Calculated properties

[r2SCAN+rVV10, from the Fermi surface] SrNi2Si in Pmmn: average plasma frequency ωp = 4.04 eV